Relaxed structures from a DFT study of an ordered monolayer of the silanetriol C7H10O3Si (O-H* + R-Si(OH)3 → O-Si(OH)2R* + H2O, R = benzyl) on β-Si3N4(0001) with 6.0 OH and 6.0 NH per nm²

They can include metastable forms, forms that only their symmetry keeps from distorting, and reference structures, such as a clean host or a free molecule. Many lattices were held, and may come from another functional. Learned potentials proposed many of the starting structures, and made any amorphous part.

A slab (14 C, 28 H, 20 N, 7 O and 17 Si atoms), relaxed in rev-vdW-DF2 with the first 20 atoms held:
86
Lattice="6.5791 3.7984 0 -6.5791 3.7984 0 0 0 36" pbc="T T F"
H 1.971 1.461 1
H 4.328 4.775 1
H 0.28 5.159 1
H -0.657 2.727 1.36
H -3.89 3.005 1.359
H -2.033 5.664 1.36
Si 1.52 2.207 2.197
N -0.203 2.392 2.197
N -4.406 2.779 2.197
N 2.193 3.798 2.197
Si 3.908 4.011 2.197
Si 1.152 5.177 2.197
N -1.97 6.225 2.197
N 1.97 1.372 3.649
Si -1.152 2.42 3.649
Si -3.908 3.586 3.649
N -2.193 3.798 3.649
N 4.406 4.818 3.649
N 0.203 5.205 3.649
Si -1.52 5.389 3.649
Si 1.511 2.202 5.118
N -0.219 2.385 5.109
N -4.396 2.79 5.103
N 2.193 3.796 5.13
Si 3.915 4.004 5.118
Si 1.157 5.185 5.107
N -1.963 6.211 5.113
N 1.947 1.37 6.594
Si -1.164 2.402 6.578
Si -3.909 3.594 6.574
N 4.411 4.787 6.595
N 0.223 5.223 6.574
Si -1.501 5.39 6.585
N -2.19 3.8 6.652
N -0.178 2.424 7.976
N -4.367 2.712 7.969
Si 1.176 5.151 8.022
N -1.975 6.235 8.016
Si 1.509 2.206 8.054
N 2.197 3.776 8.14
Si 3.903 3.999 8.067
H -3.608 2.725 8.661
H -0.625 2.935 8.742
H -2.23 5.573 8.763
O 4.272 4.836 9.441
O 1.845 1.468 9.496
O 0.329 5.146 9.455
H -0.398 5.804 9.566
O -2.514 4.052 10.078
H 1.439 6.199 10.442
H 0.231 2.168 10.565
H -1.787 3.675 10.629
Si -3.998 4.43 10.699
Si 4.916 4.752 10.952
O -0.578 2.211 11.12
O -4.908 3.111 11.098
O 5.622 3.273 11.084
H 0.005 7.057 11.343
H 3.294 2.534 11.977
H 2.671 4.706 11.996
C 2.694 1.652 12.243
C 3.671 5.048 12.312
H -3.007 2.344 12.411
H 1.681 2.01 12.498
H -1.249 5.396 12.955
C -3.258 4.759 13.428
H -0.484 1.18 13.635
C 3.988 4.505 13.686
C -1.876 4.843 13.659
H 1.937 3.969 14.083
C -1.3 0.755 14.228
H -5.121 3.95 14.159
C -4.049 4.055 14.347
C 2.953 4.007 14.49
C -1.315 4.282 14.808
H -0.241 4.384 14.988
C -3.488 3.497 15.496
C 5.528 4.111 15.528
C -2.119 3.622 15.739
C 3.197 3.559 15.788
H -0.037 0.367 15.935
H -4.122 2.954 16.202
C 4.489 3.609 16.313
H 2.374 3.158 16.387
H -1.68 3.187 16.638
H 4.687 3.248 17.324

A slab (14 C, 28 H, 20 N, 7 O and 17 Si atoms), relaxed in rev-vdW-DF2 with the first 20 atoms held:
86
Lattice="6.5791 3.7984 0 -6.5791 3.7984 0 0 0 36" pbc="T T F"
H 1.971 1.461 1
H 4.328 4.775 1
H 0.28 5.159 1
H -0.657 2.727 1.36
H -3.89 3.005 1.359
H -2.033 5.664 1.36
Si 1.52 2.207 2.197
N -0.203 2.392 2.197
N -4.406 2.779 2.197
N 2.193 3.798 2.197
Si 3.908 4.011 2.197
Si 1.152 5.177 2.197
N -1.97 6.225 2.197
N 1.97 1.372 3.649
Si -1.152 2.42 3.649
Si -3.908 3.586 3.649
N -2.193 3.798 3.649
N 4.406 4.818 3.649
N 0.203 5.205 3.649
Si -1.52 5.389 3.649
Si 1.511 2.201 5.118
N -0.22 2.384 5.113
N -4.397 2.789 5.099
N 2.195 3.797 5.13
Si 3.918 4.003 5.123
Si 1.158 5.184 5.102
N -1.962 6.209 5.114
N 1.953 1.375 6.589
Si -1.162 2.399 6.588
Si -3.913 3.594 6.57
N -2.194 3.793 6.647
N 4.423 4.774 6.608
N 0.221 5.216 6.562
Si -1.502 5.379 6.581
N -0.175 2.418 7.982
N -4.362 2.693 7.952
Si 1.182 5.133 8.002
N -1.974 6.208 8.034
Si 1.505 2.199 8.06
Si 3.913 3.988 8.081
N 2.208 3.769 8.151
H -3.624 2.746 8.666
H -2.368 5.535 8.709
H -0.625 2.805 8.815
H -0.548 5.726 9.294
O 1.907 1.449 9.446
O 0.272 5.177 9.397
O 4.326 4.797 9.464
O -2.616 3.919 10.094
H 1.198 6.203 10.346
H -1.935 3.448 10.636
Si -4.099 4.36 10.673
O -5.103 3.098 11.017
Si 4.687 4.634 11.059
O 5.453 3.219 11.328
H -0.126 7.025 11.328
O -0.902 2.168 11.355
H 2.334 4.31 11.753
H 3.327 2.332 12.021
C 3.227 4.763 12.221
C 2.622 1.523 12.252
H -0.915 2.474 12.286
H 2.967 5.832 12.282
H 1.644 1.981 12.474
H -1.366 4.764 12.857
C -3.438 4.557 13.436
C -2.057 4.337 13.595
C 3.374 4.253 13.643
H 5.522 3.989 13.664
H 1.253 4.408 13.974
C 4.597 3.929 14.242
H -5.379 4.256 14.329
C -4.303 4.08 14.429
C 2.213 4.13 14.423
C -1.569 3.653 14.711
H -0.494 3.491 14.825
C -3.813 3.416 15.555
C 4.659 3.482 15.565
C -2.444 3.197 15.7
C 2.265 3.678 15.739
H -0.952 7.016 15.999
H -4.506 3.061 16.322
C 3.494 3.348 16.318
H 1.344 3.581 16.321
H -2.06 2.661 16.571
H 3.539 2.977 17.345

A slab (14 C, 28 H, 20 N, 7 O and 17 Si atoms), relaxed in rev-vdW-DF2 with the first 20 atoms held:
86
Lattice="6.5791 3.7984 0 -6.5791 3.7984 0 0 0 36" pbc="T T F"
H 1.971 1.461 1
H 4.328 4.775 1
H 0.28 5.159 1
H -0.657 2.727 1.36
H -3.89 3.005 1.359
H -2.033 5.664 1.36
Si 1.52 2.207 2.197
N -0.203 2.392 2.197
N -4.406 2.779 2.197
N 2.193 3.798 2.197
Si 3.908 4.011 2.197
Si 1.152 5.177 2.197
N -1.97 6.225 2.197
N 1.97 1.372 3.649
Si -1.152 2.42 3.649
Si -3.908 3.586 3.649
N -2.193 3.798 3.649
N 4.406 4.818 3.649
N 0.203 5.205 3.649
Si -1.52 5.389 3.649
Si 1.509 2.202 5.119
N -0.222 2.384 5.114
N -4.399 2.791 5.099
N 2.196 3.798 5.136
Si 3.919 4.002 5.126
Si 1.158 5.186 5.103
N -1.961 6.208 5.112
N 1.947 1.381 6.593
Si -1.171 2.398 6.585
Si -3.914 3.6 6.565
N -2.198 3.792 6.627
N 4.429 4.761 6.618
N 0.227 5.222 6.567
Si -1.499 5.37 6.57
N -4.335 2.682 7.939
N -0.188 2.46 7.972
Si 1.188 5.14 8.014
N -1.993 6.178 8.026
Si 1.483 2.204 8.063
Si 3.92 3.969 8.093
N 2.208 3.768 8.192
H -3.66 2.791 8.701
H -2.39 5.508 8.705
H -0.656 2.711 8.846
H -0.603 5.776 9.121
O 1.791 1.393 9.434
O 0.24 5.299 9.374
O 4.434 4.696 9.481
H 1.157 6.357 10.296
O -2.569 4.375 10.369
H -1.952 3.723 10.797
Si -4.164 4.509 10.763
O -4.838 3.019 10.97
Si 4.569 4.705 11.125
O -1.101 2.319 11.298
H -0.555 6.481 11.291
H 2.536 5.603 11.607
C 5.313 3.203 11.941
O 3.128 4.842 11.881
H 1.972 2.783 11.992
H -2.123 6.31 12.03
H -0.635 2.449 12.144
C 1.998 1.715 12.279
H 0.956 1.409 12.491
H -2.86 3.47 13.09
H 0.64 5.454 13.06
C -0.652 7.166 13.317
C -3.81 5.357 13.569
C 0.328 6.253 13.739
C -2.978 4.262 13.836
H -1.853 1.259 13.945
C 5.538 4.373 14.216
H 1.975 3.396 14.371
C 2.614 2.53 14.57
C 0.919 6.355 14.998
C -2.309 4.15 15.056
H -1.645 3.301 15.234
H 1.695 5.643 15.291
C -0.445 0.683 15.476
C 3.265 2.412 15.796
C -6.038 3.578 15.871
C -2.477 5.121 16.043
H -0.76 1.475 16.16
H 3.134 3.186 16.557
H -5.558 3.676 16.847
H -1.942 5.039 16.992

A slab (7 C, 20 H, 20 N, 5 O and 16 Si atoms), relaxed in rev-vdW-DF2 with the first 20 atoms held:
68
Lattice="6.5791 3.7984 0 -6.5791 3.7984 0 0 0 36" pbc="T T F"
H 1.971 1.461 1
H 4.328 4.775 1
H 0.28 5.159 1
H -0.657 2.727 1.36
H -3.89 3.005 1.359
H -2.033 5.664 1.36
Si 1.52 2.207 2.197
N -0.203 2.392 2.197
N -4.406 2.779 2.197
N 2.193 3.798 2.197
Si 3.908 4.011 2.197
Si 1.152 5.177 2.197
N -1.97 6.225 2.197
N 1.97 1.372 3.649
Si -1.152 2.42 3.649
Si -3.908 3.586 3.649
N -2.193 3.798 3.649
N 4.406 4.818 3.649
N 0.203 5.205 3.649
Si -1.52 5.389 3.649
Si 1.507 2.207 5.11
N -0.221 2.39 5.105
N -4.393 2.792 5.109
N 2.193 3.801 5.141
Si 3.919 4.002 5.121
Si 1.155 5.192 5.115
N -1.96 6.208 5.113
N 1.938 1.382 6.58
Si -1.162 2.405 6.579
Si -3.912 3.606 6.574
N -2.194 3.795 6.639
N 4.428 4.774 6.603
N 0.235 5.254 6.59
Si -1.494 5.378 6.58
Si 1.509 2.239 8.038
N -0.168 2.502 7.96
N -4.363 2.753 8.013
N -2.024 6.184 8.016
Si 3.926 3.985 8.078
Si 1.169 5.176 8.072
N 2.212 3.804 8.213
H -3.59 2.746 8.696
H -0.571 3.09 8.7
H -2.482 5.534 8.67
H -4.731 4.176 9.183
H -0.56 5.798 9.297
O 1.912 1.351 9.386
O 4.488 4.712 9.413
O 0.218 5.203 9.415
O -2.259 3.296 10.28
H 0.519 1.592 10.565
Si -1.788 1.772 10.765
H -2.27 4.004 10.957
O -0.22 1.686 11.216
H 2.687 5.057 11.897
H 2.094 2.781 12.05
C 3.747 4.954 12.189
C 3.078 2.529 12.454
C 4.048 3.531 12.592
H -4.014 4.254 12.758
C -3.231 5.013 12.85
H -2.671 1.831 13.048
C 5.305 3.183 13.118
H 6.075 3.952 13.213
C -1.979 4.682 13.378
C -0.999 5.672 13.503
H -1.762 3.663 13.705
H -0.017 5.419 13.91

A slab (7 C, 20 H, 20 N, 5 O and 16 Si atoms), relaxed in rev-vdW-DF2 with the first 20 atoms held:
68
Lattice="6.5791 3.7984 0 -6.5791 3.7984 0 0 0 36" pbc="T T F"
H 1.971 1.461 1
H 4.328 4.775 1
H 0.28 5.159 1
H -0.657 2.727 1.36
H -3.89 3.005 1.359
H -2.033 5.664 1.36
Si 1.52 2.207 2.197
N -0.203 2.392 2.197
N -4.406 2.779 2.197
N 2.193 3.798 2.197
Si 3.908 4.011 2.197
Si 1.152 5.177 2.197
N -1.97 6.225 2.197
N 1.97 1.372 3.649
Si -1.152 2.42 3.649
Si -3.908 3.586 3.649
N -2.193 3.798 3.649
N 4.406 4.818 3.649
N 0.203 5.205 3.649
Si -1.52 5.389 3.649
Si 1.514 2.207 5.108
N -0.217 2.387 5.111
N -4.402 2.792 5.111
N 2.195 3.799 5.12
Si 3.914 4.01 5.117
Si 1.154 5.181 5.109
N -1.96 6.216 5.113
N 1.982 1.391 6.57
Si -1.156 2.407 6.586
Si -3.912 3.596 6.581
N 4.387 4.817 6.583
N 0.215 5.176 6.569
Si -1.505 5.391 6.582
N -2.19 3.798 6.677
Si 1.552 2.227 8.023
N -0.148 2.376 7.981
N -4.451 2.752 7.97
Si 1.147 5.156 8.027
N -1.963 6.276 7.979
N 2.208 3.806 8.146
Si 3.915 4.031 8.065
H -0.603 2.775 8.806
H -3.979 3.039 8.832
H -1.889 5.722 8.833
O 1.996 1.399 9.42
O 0.244 5.129 9.427
O 4.318 4.774 9.499
H 5.157 4.438 9.92
H 2.319 1.989 10.131
H 0.731 0.523 10.161
H 2.933 5.515 10.613
O 0.057 7.547 10.636
Si 0.636 5.998 10.784
O 2.268 6.17 10.934
H 0.017 2.447 11.721
H -1.066 4.674 11.999
C -0.106 5.142 12.277
C 0.839 2.785 12.361
H -4.808 4.634 12.426
C 1.823 1.874 12.761
C 0.881 4.121 12.787
H -0.318 5.906 13.044
C 2.865 2.285 13.596
C 1.928 4.515 13.636
H -2.948 5.37 13.908
C 2.909 3.61 14.038
H 1.981 5.555 13.973
H 3.714 3.942 14.698

A slab (7 C, 20 H, 20 N, 5 O and 16 Si atoms), relaxed in rev-vdW-DF2 with the first 20 atoms held:
68
Lattice="6.5791 3.7984 0 -6.5791 3.7984 0 0 0 36" pbc="T T F"
H 1.971 1.461 1
H 4.328 4.775 1
H 0.28 5.159 1
H -0.657 2.727 1.36
H -3.89 3.005 1.359
H -2.033 5.664 1.36
Si 1.52 2.207 2.197
N -0.203 2.392 2.197
N -4.406 2.779 2.197
N 2.193 3.798 2.197
Si 3.908 4.011 2.197
Si 1.152 5.177 2.197
N -1.97 6.225 2.197
N 1.97 1.372 3.649
Si -1.152 2.42 3.649
Si -3.908 3.586 3.649
N -2.193 3.798 3.649
N 4.406 4.818 3.649
N 0.203 5.205 3.649
Si -1.52 5.389 3.649
Si 1.509 2.206 5.112
N -0.221 2.389 5.112
N -4.395 2.79 5.103
N 2.195 3.8 5.132
Si 3.92 4.001 5.121
Si 1.157 5.187 5.107
N -1.959 6.206 5.117
N 1.954 1.385 6.574
Si -1.155 2.396 6.594
Si -3.912 3.607 6.564
N 4.424 4.773 6.604
N 0.228 5.229 6.577
Si -1.498 5.374 6.586
N -2.192 3.789 6.653
N -0.164 2.432 7.984
N -4.381 2.736 7.977
Si 1.178 5.148 8.03
N -1.982 6.193 8.037
Si 1.518 2.207 8.057
Si 3.922 3.978 8.075
N 2.211 3.782 8.178
H -3.619 2.788 8.664
H -2.467 5.55 8.681
H -0.618 2.845 8.809
H -4.751 4.232 9.348
H -0.506 5.781 9.341
O 2.032 1.393 9.401
O 4.413 4.729 9.443
O 0.285 5.193 9.429
O -2.195 3.299 10.32
H 1.678 5.309 10.662
Si -2.561 1.75 10.804
H -2.311 4.018 10.975
O 2.453 5.418 11.264
H -0.445 1.267 11.931
H 0.101 6.553 12.057
C -1.503 1.17 12.234
C -0.883 6.324 12.478
C 4.763 3.555 12.659
H -0.439 4.225 12.709
C -1.186 5.011 12.854
H -1.66 1.864 13.078
C 3.518 3.241 13.23
H 2.779 4.034 13.367
C -2.433 4.71 13.411
C 3.21 1.934 13.597
H -2.679 3.691 13.718
H 2.234 1.707 14.034
